Computed values

compound & symmetry & method & valence-band effective DOS at 300 K [cm^-3] & splitting between the top valence band and the next same-spin band [eV] & splitting between the highest spin-up and highest spin-down valence states [eV] \\
\hline
Ca2NpMoO6 & #14 & r2SCAN+U & 2.1e+20 & 0.00 & 2.30 \\
Ag3(AsO4)2 & #14 & DFT-r2SCAN & 1.7e+20 & 0.00 & 0.06 \\
Fr4USe4 & #121 & r2SCAN+rVV10 & 1.4e+21 & 0.00 & 0.67 \\
NaCuAlF6 & #163 & DFT-r2SCAN & 1.7e+21 & 0.00 & 0.70 \\
ZnMn3Cr8S16 & #160 & DFT-r2SCAN & 4.5e+19 & 0.00 & 0.14 \\
Li5CrF8 & #65 & r2SCAN+U & 2.3e+21 & 0.04 & 2.13 \\
K3Na3VCl8 & #166 & r2SCAN+U+rVV10 & 1.9e+21 & 0.00 & 2.42 \\
Bi2MnBr8 & #12 & r2SCAN+U+rVV10 & 1.1e+20 & 0.17 & 0.49 \\
Cs3NbCl7 & #127 & r2SCAN+rVV10 & 6.5e+20 & 0.00 & 1.77 \\
Tl3WBr2Cl6 & #2 & r2SCAN+U+rVV10 & 2.6e+19 & 0.13 & 0.01 \\
CoSb2F8 & #12 & r2SCAN+U+rVV10 & 3.3e+20 & 0.24 & 0.14 \\
CdV2(P2O7)2 & #2 & r2SCAN+U & 1.2e+20 & 0.09 & 1.98 \\
Rb2KNpO4 & C2/m & DFT-r2SCAN & 1.2e+21 & 0.50 & 1.73 \\
MnFeS2 & P-4m2 & r2SCAN+rVV10 & 7e+20 & 0.83 & 0.70 \\
FeAmO3 & #62 & r2SCAN+U & 6.5e+19 & 0.14 & 1.51 \\
Sr16Mn8O29 & #1 & r2SCAN+U & 9.9e+20 & 0.12 & 0.01 \\
TaVO4 & #109 & r2SCAN+U & 6.1e+20 & 0.00 & 1.53 \\
Ca5Y7Al16Cr2Si2O48 & P1 & r2SCAN+U & 4e+20 & 0.10 & 0.40 \\
TbCmV2O8 & #119 & DFT-r2SCAN & 1.5e+21 & 0.00 & 0.86 \\
SrCr2PaO8 & #119 & r2SCAN+U & 1.1e+20 & 2.16 & 0.12 \\
NaCrF6 & P-1 & r2SCAN+U & 6.9e+20 & 1.31 & 1.35 \\
CaLa2VO6 & #14 & r2SCAN+U & 2.6e+20 & 0.00 & 1.54 \\
SrVO3 & Cmcm & r2SCAN+U & 2.9e+21 & 0.00 & 2.07 \\
Na3PuV2S6 & #12 & DFT-r2SCAN & 2.1e+20 & 0.18 & 1.33 \\